Simulation summary

ScIn2AlN4 in P2/m, monoclinic by GGA-PBEsol -> bulk modulus B0 203 GPa
SnSi3 in Pmn21, orthorhombic by GFN1-xTB (tight binding) -> maximum phonon frequency at Γ (simulation cell) 477.9 cm⁻¹
Sn2TiS3Se3 in P3m1 by DD-r2SCANH -> calculated Eg 0.95 eV
InSnSe3 in P-31m by LDA -> electronic density of states near the Fermi level (within about 0.2 eV) 0.057 states/eV per atom
MgRhZn in Imma, orthorhombic by WC -> average volume per atom 15.5 A^3/atom
PtZr2S3Se3 in P3m1, trigonal by DD-r2SCANH -> calculated smallest direct gap 1.695 eV
In4Al2NSb5 in Pm by mBEEF (remark: doubtful: it includes the strain energy of another functional's geometry) -> formation energy -0.05 eV per atom
Nb3Rh in Pm-3n by GGA-PBEsol -> electronic density of states near the Fermi level (within about 0.2 eV) 0.774 states/eV per atom, polycrystalline shear modulus in the Voigt-Reuss-Hill approximation 92.67 GPa, E_VRH 243.7 GPa, C11 411.6 GPa, C12 123.6 GPa, C44 68.49 GPa
LiTlBr2 in Cmcm, orthorhombic by r2SCAN+rVV10+SOC -> electron band mass 0.61 m₀
Sr3Ca2Bi2O2 in P-4m2, tetragonal by MACE-MPA-0 (machine-learned potential) -> polycrystalline shear modulus in the Voigt-Reuss-Hill approximation 24.84 GPa, E_VRH 62.96 GPa, maximum phonon frequency at Γ (simulation cell) 390.8 cm⁻¹, isotropic Poisson ratio (VRH) 0.267, longitudinal acoustic velocity (polycrystalline average) 3.851 km/s, transverse acoustic velocity vT in polycrystalline form 2.170 km/s
calcium oxide (CaO), -2% biaxial strain in the (111) plane by r²SCAN -> softest optical mode frequency at q = 0 (negative if unstable) 310.3 cm⁻¹
Li2MgBr4 in Cmmm, orthorhombic by rVV10 -> softest optical mode frequency at q = 0 (negative if unstable) 68.70 cm⁻¹
CoPtNi2N in P4/mmm, tetragonal by GGA-PBEsol (remark: not the ground state) -> average volume per atom 10.5 A^3/atom
Ba3In2O6 in I4/mmm, tetragonal by r²SCAN -> softest optical mode frequency at q = 0 (negative if unstable) 59.92 cm⁻¹
Nb2Mo5W in I4/mmm, tetragonal by GGA-PBEsol -> electronic density of states near the Fermi level (within about 0.4 eV) 0.520 states/eV per atom, polycrystalline shear modulus in the Voigt-Reuss-Hill approximation 113.9 GPa, E_VRH 298.2 GPa, maximum phonon frequency at Γ (simulation cell) 277.7 cm⁻¹, E_mix (ref. NbW3 and NbMo3, both P4/mmm) -11.16 meV per atom, isotropic Poisson ratio (VRH) 0.309
HfZr3C in Pm-3m, cubic by GGA-PBEsol -> formation energy -0.27 eV per atom
1T-PtS2 in P-3m1, +1.5% shear strain between [1-100] and [0001] by HSE06+D3 -> calculated smallest direct gap 1.644 eV, E(ε) − E(0) 0.283 meV per atom, shear stress τ 0.325 GPa
K2HfH6 in P-62m, hexagonal, +1% biaxial strain in the (0001) plane by rSCAN -> calculated smallest direct gap 4.517 eV
OsCuAl in P4/nmm, tetragonal by GGA-PBEsol -> formation energy -0.19 eV per atom
lithium iodide (LiI) in P63/mmc, hexagonal by HSE -> calculated Eg 4.81 eV [experiment: LiI (Fm-3m): band gap = 5.9 eV]
MgCdZn2SeS3 in Cm, monoclinic by GGA-PBEsol -> bulk modulus B0 65 GPa
half-Heusler HfPtGe in F-43m, +3.6% uniaxial strain along [001] by DD-PBE0 -> calculated Eg 1.27 eV
Cu2HgSnSe2Te2 in Fmm2, +0.5% uniaxial strain along [010] by HSE (remark: doubtful) -> calculated Eg 0.24 eV
Hf3TiC2N2 in P4mm by MACE-MPA-0 (machine-learned potential) -> C44 168.6 GPa, isotropic Poisson ratio (VRH) 0.233, longitudinal acoustic velocity (polycrystalline average) 6.748 km/s, transverse acoustic velocity vT in polycrystalline form 3.981 km/s, θD from the mean sound velocity 579.7 K
Au2In2S3Se in C2 by HSE -> formation energy -0.42 eV per atom
K3H2F in I4/mmm, tetragonal by r²SCAN -> softest optical mode frequency at q = 0 (negative if unstable) 78.16 cm⁻¹
Hf2CrN in R-3m, rhombohedral by PBEsol+DMFT -> maximum dynamically screened moment of a d shell in the paramagnetic state 4.329 Bohr magnetons, largest unscreened (instantaneous) d-shell local moment 4.423 Bohr magnetons
ScPtCuIn in F-43m, cubic, on the lattice of ScPtPdIn by WC -> calculated Eg 0.00 eV
RbSbTe2 in R-3m, rhombohedral by HSE (remark: doubtful) -> directional harmonic mean hole mass ⟨1/mh*⟩⁻¹ 0.879 m₀
Ga2PbBr6 in R3, rhombohedral by PBEsol+D3(BJ) (remark: doubtful: it includes the strain energy of another functional's geometry) -> formation energy -1.01 eV per atom
NaAlAsH in P63mc, hexagonal, at 3 GPa by GGA-PBEsol -> static dielectric constant ε0 10.2
Y3AsBi2 in P-3m1 by GGA-PBEsol -> softest optical mode frequency at q = 0 (negative if unstable) 72.88 cm⁻¹